First-principles data

HfCl4 adsorbed on a full inhibitor layer of butyl(dimethylamino)dimethylsilane (bound by SiMe2(nBu)(NMe2) + H* → SiC6H15* + C2H7N; 2.5 per nm²), less one molecule per cell, on amorphous HfO2 with 6.7 OH per nm² (1.19 nm² cell, gas at 10 Pa) was studied in transition-state theory on rev-vdW-DF2//r2SCAN+rVV10 (remark: not checked against measurements; one patch of a glass that a learned potential made; with estimated vibrations), where its log10 of the equilibrium fractional coverage by the intact molecule at 250 °C, ignoring reactions equals -0.5.
Within transition-state theory on optB88-vdW//r2SCAN+rVV10, H2 adsorbed on a full inhibitor layer of pivalic acid (bound by tBuCOOH → C5H9O2* + ½ H2; 3.9 per nm²) on clean TiN(100) (10 Pa gas pressure, 1.78 nm² cell) (remark: r2SCAN+rVV10 missed its lab check on layers' densities and losses; the reference surface relaxed to a lower form) is found to have a log10 of the equilibrium fractional coverage by the intact molecule at 250 °C, ignoring reactions of -8.1.
HfCl4 adsorbed on a full inhibitor layer of (tert-butyl)(dimethylamino)dimethylsilane (bound by SiMe2(tBu)(NMe2) + H* → SiC6H15* + C2H7N; 2.1 per nm²), less one molecule per cell, on OH-terminated amorphous SiO2 (4.1 OH nm⁻²) (10 Pa gas pressure, 1.45 nm² cell) was studied in transition-state theory on r2SCAN+rVV10 (remark: not checked against measurements; one patch of a glass that a learned potential made; the slab has a lower form; with estimated vibrations), where its log10 of the equilibrium fractional coverage by the intact molecule at 250 °C, ignoring reactions equals -2.8.
Within transition-state theory on optB88-vdW//r2SCAN+rVV10, MoCl5 adsorbed on a full inhibitor layer of benzoic acid (bound by PhCOOH → C7H5O2* + ½ H2; 2.0 per nm²) on bare tungsten(110) (10 Pa gas pressure, 1.48 nm² cell) (remark: not checked against measurements; the inhibitors move aside, over an unknown barrier; with estimated vibrations) is found to have a log10 of the equilibrium fractional coverage by the intact molecule at 400 °C, ignoring reactions of -2.5.